{"compound": "amorphous indium germanium oxide (In:Ge = 5:1 in atomic ratio) with interstitial hydrogen", "system": "155-atom sample no. 2", "method": "r2SCAN", "remark": "a learned potential made the glass; not checked against measurements", "site-averaged energy over all O sites above the lowest-energy form found, q = +1 [eV]": 1.15, "SD of the energy over all O sites, q = +1 [eV]": 0.48}